We ran PBEsol on In₂O₃ (#12) and found that its total energy with respect to the Ia-3 structure is 92.93 meV atom⁻¹.